Calculated properties

| crystal | symmetry | system | functional | remark | result |
|---|---|---|---|---|---|
| AlN | P63mc | ordered alloy with O on 1 of 8 N sites, wurtzite structure, neutral Al8N7O cell of symmetry P1 | GGA-PBEsol | may be of another magnetic state; a metastable form, as the cell has a lower one with no load | average lattice parameter a referred to the host unit cell 3.117 angstrom; mean c lattice constant per host cell 5.060 angstrom; mean angle between the b and c axes of the host cell 89.99 °; β, host cell mean 90.01 ° |
| wurtzite AlN with Sr on 12.5% of the cation sites and Sn on 12.5% of the cation sites | - | stress-free, one quasi-random Al36Sr6Sn6N48 cell, uniform polarization reversal through the layered hexagonal structure | GGA-PBEsol | not checked against measurements | ferroelectric switching barrier 236.5 meV per formula unit; energy difference between the reversed and initial states at fixed dopant positions -13.7 meV per formula unit; spontaneous polarization Ps (half the switched charge along c) 121.5 μC/cm2 |
| diamond cubic silicon | Fd-3m | nitrogen–tin complex (N_Si–Sn_Si), total spin moment of 1 μB in the 0 charge state and 0 μB in the -1 charge state | HISS | from an extrapolated curve; such barriers missed their lab check, and real ones can be far lower | classical hole trapping barrier from configuration-coordinate potential energy curves, defect charge -1 before capture 0.67 eV |
| SiCl2/MoSi2(110) (tetragonal phase, Mo/Si-terminated) | - | - | rev-vdW-DF2 | this method missed its lab check on binding energies | Gibbs free energy change on adsorption (harmonic) at 200 °C and 10 Pa -1.21 eV; Gibbs free energy change on adsorption (harmonic) at 300 °C and 10 Pa -0.95 eV; Gibbs free energy change on adsorption (harmonic) at 400 °C and 10 Pa -0.69 eV |
| 4H-silicon carbide | - | carbon–fluorine complex (C_Si–F_i), h configuration on the Si sublattice, M(q = +1) = 0 μ_B, M(q = 0) = 1 μ_B | HISS + one-dimensional multiphonon theory with HSE06 coupling | one charge is never the lowest (negative U); from an extrapolated curve; other routes probably dominate; such values missed their lab check badly, and real capture can be far faster | electron capture cross-section σn at room temperature via direct multiphonon emission, defect charge q = +1 before capture 1.7e-15 cm² |
| gas-phase dissociative ionization e⁻ + Y(NH2)(NMe2)2 → Y(NH2)(NMe2)⁺ + NMe2 + 2 e⁻ | - | - | ωB97M-V//ωB97X-D3(BJ) | not checked against measurements | minimum energy thermochemically required for the reaction at 0 K 8.85 eV |
| [VF2(OH)(H2O)3] species in an aqueous medium | - | octahedral coordination, spin triplet | ωB97M-V/SMD//B3LYP-D4 with no outer waters | - | E_HOMO -8.843 eV; LUMO level (possibly a diffuse orbital) 0.576 eV; solvation free energy (continuum model) -164.3 kJ/mol; molecular electric dipole moment 9.50 D |
| gaseous ZrCp | - | name: (cyclopentadienyl)zirconium | binary-encounter-Bethe (BEB) theory on G0W0 levels//ωB97X-D3(BJ) | not checked against measurements; a ground state's spin is unsure | total electron ionization (EI) cross-section maximum 20.4 Å²; E(σ_max) for electron-impact ionization 60 eV |
| cubic AlOs | Pm-3m | substitutional palladium on the aluminum site (Pd_Al) | optB86b-vdW on r2SCAN geometries | not checked against measurements | solution energy of Pd relative to bulk Pd and bulk Al 2.02 eV |
| SiFI3(ads) → SiI3(ads) + F(ads) on CoSi2(110) with mixed Co/Si termination | - | - | RPBE//rev-vdW-DF2 | the path may rise further; only an estimate, as no saddle converged; further bonds break past the saddle; the reactant is unbound in this method, so this means little; the top lies below the separated reactants or products | activation barrier relative to the adsorbed reactant -0.02 eV |
| gas-phase ligand exchange TaCp(CO)4 + AlH3 → TaH(CO)4 + AlH2Cp | - | - | transition-state theory with Eckart tunneling on PW6B95-D3(BJ)//ωB97X-D3(BJ) | not checked against measurements; in ωB97M-V at 300 °C it's limited by the products' separation, so only an upper bound | log10 k_HPL at 100 °C (k in cm³/molecule/s) -39.4; log10 k_HPL at 200 °C (k in cm³/molecule/s) -32.5; log10 k_HPL at 300 °C (k in cm³/molecule/s) -28.0; log10 k_HPL at 400 °C (k in cm³/molecule/s) -24.8 |
| amorphous In-Zn oxide (In:Zn = 1:3) | - | Zn atom (with a share of the trapped electrons; neighbours O at 1.92, 1.99 and 2.13 Å; nearest metal Zn at 2.39 Å; 1.83 Å from the defect) at an O vacancy with one H 3.9 Å away (charge -1; as H on metal; the missing O was bonded to 1 In and 3 Zn; the metals nearest to the vacant site are Zn at 1.5 Å, Zn at 1.7 Å, Zn at 1.8 Å, Zn at 2.6 Å and Zn at 2.9 Å) | r²SCAN | a learned potential made the glass; metals trap two of the electrons, and in HSE06 such forms are almost never as stable as charge +1 | increase in s-electron count within the atomic sphere relative to the same atom without the defect 0.05 |
| polar orthorhombic (Pca21) Hf0.5Zr0.5O2 with Mg on 6.25% of the cation sites and W on 6.25% of the cation sites | - | zero external stress, one Hf14Zr14Mg2W2O64 SQS supercell, one domain, index 1 for the long axis and 3 for the polar axis, pointing along P relative to fluorite | HSE | not checked against measurements | piezoelectric strain coefficient d33 -2.1 pm/V; piezoelectric strain coefficient d31 -8.5 pm/V; piezoelectric strain coefficient d32 -1.4 pm/V; piezoelectric strain coefficient d15 -6.4 pm/V; piezoelectric strain coefficient d24 6.3 pm/V; clamped-film piezoelectric coefficient d33,f along c -4.17 pm/V |
| monolayer SnS2 on a polar monolayer of α-In2Se3-type Al2Se3 | - | 1×1 on 1×1 cells, the polar layer strained to fit, as the polar layer's dipole switches from away from SnS2 to toward it | rev-vdW-DF2 | not checked against measurements; rough, as the gap is nearly or fully closed; sensitive to the choice of valence shells | energy change per unit area -0.84 meV/Å^2 |
| amorphous In-Zn oxide (In:Zn = 5:1) | - | Zn atom (bonded to 4 O at 1.91 to 2.15 Å), defect-free, quenched sample 6 | HSE06 on r2SCAN geometries | such values missed their lab check; a learned potential made the glass | nuclear quadrupole coupling constant C_Q of ⁶⁷Zn 21.8 MHz |
| amorphous indium gallium zinc oxide with an atomic ratio of In:Ga:Zn = 3:2:1 | - | Ga atom (bonded to 6 O; 3.80 Å from the defect) at an O vacancy (charge 0; the missing O was bonded to 2 In, 1 Ga and 1 Zn; nearest metals In at 1.7 Å, Ga at 1.8 Å, Zn at 2.2 Å, In at 2.4 Å and In at 3.4 Å) | LAK on r2SCAN geometries | such values missed their lab check; a learned potential made the glass | gallium-71 quadrupolar coupling C_Q 14.8 MHz |
| Ge(111), with one H on each top Ge atom, after adsorbing 2.4 O per nm² | - | reaction 1/2 O2(g) → O(surface), 1.25 nm² cell | HSE06//r2SCAN+rVV10 | r2SCAN+rVV10 missed its lab check on metals | ΔEr averaged over coverage from 0 to this value -2.50 eV; incremental reaction energy, averaged from 1.6 per nm² up to this coverage -2.54 eV |
| amorphous Ga-Zn oxide (Ga:Zn = 2:1) | - | O atom (bonded to 2 Ga and 1 Zn; 2.98 Å from the defect) at an O vacancy holding one H (charge +1; as H on metal; the missing O was bonded to 3 Ga; nearest metals Ga at 1.6 Å, Ga at 2.2 Å, Ga at 2.7 Å, Zn at 3.2 Å and Ga at 3.5 Å) | HSE06 on r2SCAN geometries | such values missed their lab check; a learned potential made the glass | ¹⁷O quadrupole coupling C_Q (eQV_zz/h) 5.40 MHz |
| I-substituted In2O3 (Ia-3, 4.17% of the O sublattice, dopant concentration 1.9×10²¹ cm⁻³) | - | neutral dopants in a periodic supercell, undoped r2SCAN lattice parameters, without SOC | r²SCAN | not checked against measurements | doping-induced shift of the lowest VBM-derived level -0.188 eV; spectral weight of the lowest sublevel of the split valence band edge 14 %; doping shift ΔEv of the second-lowest-energy component of the split VB edge -0.099 eV; spectral weight of the second-lowest sublevel of the split valence band edge 7 %; change on doping of the energy of the third-lowest level split off the valence band edge -0.028 eV; spectral weight of the third-lowest level into which the valence band edge splits 51 % |
| the reaction Al(Me-amd)(C2H5)2* → Al(Me-amd)(C2H5)* + C2H5* on Al/Ru-terminated RuAl(110) | - | Me-amd: N,N'-dimethylacetamidinate | harmonic transition-state theory on rev-vdW-DF2 | this method missed its lab check on barriers | log10 kf(200 °C) in s⁻¹ 8.9; log10 kf(300 °C) in s⁻¹ 9.5; log10 kf(400 °C) in s⁻¹ 10.0; log10 of the reverse rate constant in s⁻¹ at 300 °C, per site at unit coverages 4.1; reactive sticking coefficient at 300 °C (log10) 0.0 |
| cubic TiRu | Pm-3m | vacancy-mediated silicon diffusion, substitutional on the Ti site, paired with V_Ti | RPBE on r2SCAN geometries | not checked against measurements | Eb(solute–vacancy), with Eb > 0 for attraction -0.02 eV |
| V_C near the SiO2/4H-SiC(1-100) interface | - | in 4H-SiC, 3.8 Å from interface 2, site coordinated by 4 Si | TASK | one site in one model; the same calculation in HSE06 missed its lab check | (+2/+1) charge transition level above the VBM of 4H-SiC 1.14 eV; (+1/0) charge transition level above the VBM of 4H-SiC 1.26 eV; (0/-1) charge transition level above the VBM of 4H-SiC 2.55 eV; (-1/-2) charge transition level above the VBM of 4H-SiC 2.31 eV |
| zinc blende GaN with As on 4.17% of the anion sites | - | stress-free, Ga48N46As2 cell | HSE06 on r2SCAN+rVV10 geometries | not checked against measurements | VBM relative to wurtzite, aligned at the anions -0.20 eV; conduction band minimum relative to that of the wurtzite phase, anion-aligned -0.31 eV |
| β-silicon nitride | P63/m | silicon–titanium complex (Si_N–Ti_Si), lowest formation energy configuration for each q | HSE | the spin is unsure; the supercell may bias an open shell's anisotropy; its two charges lie on unlike sites or axes; a charge isn't stable at this strain; not checked against measurements | ε(+2/+1) − E_VBM at -2% biaxial (001) strain 2.683 eV |